{"formula": "VMoSi3Ge", "sg": "Cm", "case": "(100) biaxial strain, ε∥ = +4.5%, ε⊥ = 0", "xc": "r²SCAN", "mean distance to the nearest neighbour [Å]": 2.597, "shortest distance from V to its first shell of neighbours [Å]": 2.623, "longest distance from V to its first shell of neighbours [Å]": 2.729}
{"formula": "BaSrIr2Ge6", "sg": "Amm2", "xc": "HSE", "bulk modulus [GPa]": 93}
{"formula": "PtPdTe3S", "sg": "P3m1", "xc": "r²SCAN+D3(BJ)", "volume [Å³ per atom]": 22.5}
{"formula": "BeCd2ZnS4", "sg": "R3m", "case": "+2.4% uniaxial strain along [11-20], other dimensions held", "xc": "r²SCAN", "mean distance to the nearest neighbour [Å]": 2.332, "shortest distance from Be to its first shell of neighbours [Å]": 2.069, "longest distance from Be to its first shell of neighbours [Å]": 2.370}
{"formula": "WPt5", "sg": "P-62m", "xc": "EAM (force field)", "bulk modulus [GPa]": 229}
{"formula": "MoPt2", "sg": "Immm", "case": "+0.8% equibiaxial strain in (100)", "xc": "MEAM (force field)", "energy relative to the unstrained cell [meV/atom]": 2.363, "mean in-plane stress, positive in tension [GPa]": 3.058}
{"formula": "Mn2RuC6As6", "sg": "P-31m", "xc": "N12", "largest spin moment on one atom [μB]": 3.748}
{"formula": "PtAl4", "sg": "R-3m", "case": "on the lattice of NiAl4", "xc": "GGA-PBEsol", "remark": "without LO-TO splitting", "top optical phonon [cm⁻¹]": 399}